Computed values

According to DFT (PBEsol), ordered V3Al0.5Ga0.5 in Amm2, No. 38 has a reflectivity R(λ = 589 nm) of 55.97 %, a real part of the complex refractive index at 589 nm of 3.968, a 589 nm extinction coefficient of 3.371, a real part of the complex refractive index at 193 nm of 1.499 and a 193 nm extinction coefficient of 2.063.

At the HSE06 hybrid DFT level, Ga4P3Bi in I-42m, No. 121 (remark: doubtful: the k-mesh, or the interpolation on it, may be too coarse) shows a reflectivity R(λ = 589 nm) of 33.92 %, a real part of the complex refractive index at 589 nm of 3.783 and a 589 nm extinction coefficient of 0.149.

According to r2SCAN+rVV10, rhombohedral graphite (C) (uniaxial strain ∥ [11-20]: -0.5%) has a reflectivity R(λ = 589 nm) of 27.36 %, a real part of the complex refractive index at 589 nm of 2.533, a 589 nm extinction coefficient of 1.211, a real part of the complex refractive index at 193 nm of 0.833 and a 193 nm extinction coefficient of 0.646. In experiments on unstrained C (diamond, Fd-3m), the refractive index is 2.417 (average index).

At the DFT (PBEsol) level, InGa3PSb3 in P3m1 shows a reflectivity R(λ = 589 nm) of 44.50 %, a real part of the complex refractive index at 589 nm of 4.743, a 589 nm extinction coefficient of 1.095, a real part of the complex refractive index at 193 nm of 0.790 and a 193 nm extinction coefficient of 2.289.

According to SOGGA11, Zr2AuGa3 in R-3m has a reflectivity R(λ = 589 nm) of 47.65 %, a real part of the complex refractive index at 589 nm of 3.611, a 589 nm extinction coefficient of 2.516, a real part of the complex refractive index at 193 nm of 1.190 and a 193 nm extinction coefficient of 2.449.

At the BEEF-vdW level, antiperovskite Yb3AlC in Pm-3m, No. 221 shows a reflectivity R(λ = 589 nm) of 46.17 %, a real part of the complex refractive index at 589 nm of 1.242, a 589 nm extinction coefficient of 2.050, a real part of the complex refractive index at 193 nm of 0.598 and a 193 nm extinction coefficient of 1.124.

At the HLE16 level, Rb2TeO2F4 in I4/m (-2.25% uniaxial strain along [100]) shows a reflectivity R(λ = 589 nm) of 3.594 %, a real part of the complex refractive index at 589 nm of 1.468, a 589 nm extinction coefficient of 0.000, a real part of the complex refractive index at 193 nm of 0.836 and a 193 nm extinction coefficient of 0.740.

At the MGGAC level, TaS2 in R-3m, No. 166 (under 4 GPa pressure) shows a reflectivity R(λ = 589 nm) of 38.99 %, a real part of the complex refractive index at 589 nm of 2.071, a 589 nm extinction coefficient of 2.037, a real part of the complex refractive index at 193 nm of 2.788 and a 193 nm extinction coefficient of 1.610.